r2SCAN meta-GGA gives Na on Re's site in Re (P63/mmc) (remark: not checked against measurements) a solution energy of Na relative to bulk Na of 4.04 eV.

optB86b-vdW on r²SCAN geometries gives the point defect In_{Si} in hexagonal Ti5Si3 (P63/mcm, no. 193) (rich limits from the elemental reference phases or the onset of spontaneous vacancy formation, neglecting secondary compound phases) (remark: not checked against measurements) an In impurity formation energy in the Ti-rich limit, referenced to bulk In of 0.21 eV and an In impurity formation energy in the Si-rich limit, referenced to bulk In of 2.28 eV.

optB86b-vdW on r²SCAN geometries gives the point defect Mn_{Al} in cubic AuAl2 (Fm-3m, no. 225) (remark: not checked against measurements) a solution energy of Mn relative to bulk Mn and bulk Al of 1.21 eV.

optB86b-vdW on r²SCAN geometries gives Re on Mo's site in MoC (P-6m2) (rich limits set by the pure elements or spontaneous vacancies, ignoring other compounds) (remark: not checked against measurements) a Re impurity formation energy in the Mo-rich limit, referenced to bulk Re of 0.05 eV and a Re impurity formation energy in the C-rich limit, referenced to bulk Re of -0.40 eV.

r²SCAN on r²SCAN+rVV10 geometries predicts that one He atom in In2O3 in the amorphous state (site of lowest insertion energy in one supercell, nearest atom of the unperturbed glass 2.28 Å from its center, tightest contact He–In 2.36 Å) (remark: not checked against measurements; a learned potential made the glass) has a ΔE_sol (free gas → dissolved state, negative if exothermic) of 0.52 eV.

r²SCAN+rVV10 on rescaled r²SCAN geometries gives the bound N–vacancy pair, with the vacancy on the Al site, in tetragonal NbAl3 (I4/mmm, no. 139) (lowest in energy of the symmetry-distinct Al sites, N coordination: 3 Al + 2 Nb, incl. vacancy formation, reference states: gaseous N2 for N, pure element for the removed Al) (remark: not checked against measurements) a solution energy without ZPE correction of 1.72 eV and a dissolution energy with r2SCAN zero-point correction of 1.74 eV.

optB86b-vdW on r²SCAN geometries gives Ni on Rh's site in RhAl (Pm-3m) (remark: not checked against measurements) a solution energy of Ni relative to bulk Ni and bulk Rh of 1.15 eV.

HSE06 on r²SCAN geometries predicts that interstitial Ni in low-density vitreous SiO2 (q = +2, midgap Fermi level, mean over the most stable site in each supercell) (remark: not checked against measurements; the glass is a bond-switching model) has a solution energy relative to a free Ni atom of -0.36 eV.

PBEsol on r²SCAN geometries predicts that Ti on Rh's site in RhSi (Pnma) (rich limits set by the pure elements or spontaneous vacancies, ignoring other compounds) (remark: not checked against measurements) has a Ti impurity formation energy in the Rh-rich limit, referenced to bulk Ti of 1.09 eV and a Ti impurity formation energy in the Si-rich limit, referenced to bulk Ti of -0.68 eV.

optB86b-vdW on r²SCAN geometries predicts that the point defect Li_{Ni} in orthorhombic Ni2Si (Pnma, no. 62) (most favorable crystallographically distinct site, rich conditions limited only by the pure elements or spontaneous vacancies, no other intermetallics or compounds included) (remark: not checked against measurements) has a Li impurity formation energy in the Ni-rich limit, referenced to bulk Li of 0.36 eV and a Li impurity formation energy in the Si-rich limit, referenced to bulk Li of -0.44 eV.

r²SCAN+rVV10 on r²SCAN geometries predicts that an isolated Ni atom dissolved in a-SiOC (9% C, no H) (q = -1, midgap Fermi level, mean over the most stable site in each supercell) (remark: not checked against measurements; the glass is a bond-switching model) has a solution energy relative to bulk Ni of 2.97 eV and a solution energy relative to a free Ni atom of -1.88 eV.

RPBE on rescaled r²SCAN geometries gives the bound F–vacancy pair, with the vacancy on the C site, in orthorhombic Mo2C (Pbcn, no. 60) (F adjacent to 4 Mo and 2 C, including the cost of creating the C vacancy, relative to gas-phase F2 and pure carbon) (remark: not checked against measurements) a solution energy without ZPE correction of 1.36 eV and a dissolution energy with r2SCAN zero-point correction of 1.41 eV.

RPBE on r²SCAN geometries predicts that interstitial Ag in amorphous ZrB2 (seeded in the largest open-volume sites and relaxed, site-averaged) (remark: not checked against measurements; a learned potential made the glass) has a solution energy relative to bulk Ag of 1.27 eV.

r2SCAN meta-GGA gives B trapped at a vacancy of Si in CoSi (P213) (B next to 7 Co and 6 Si, including the vacancy's formation, B taken from B2H6 with release of H2, removed Si referred to the pure element) (remark: not checked against measurements) a solution energy without ZPE correction of 1.78 eV and a zero-point-corrected energy of solution ΔE_sol of 1.39 eV.

r2SCAN meta-GGA gives the point defect Cr_{i} in tetragonal IrO2 (P42/mnm, no. 136) (remark: not checked against measurements) a solution energy of Cr relative to bulk Cr of 0.51 eV.

r2SCAN meta-GGA gives the bound Ar–vacancy pair, with the vacancy on the Al site, in tetragonal Ru2Al3 (I4/mmm, no. 139) (Ar at V_Al, lowest-energy of the inequivalent Al sites, CN = 5 Ru + 9 Al, E_f of V_Al included, μ_Ar from Ar gas, μ_Al from pure Al) (remark: not checked against measurements) a solution energy without ZPE correction of 8.99 eV and a zero-point-corrected energy of solution ΔE_sol of 9.02 eV.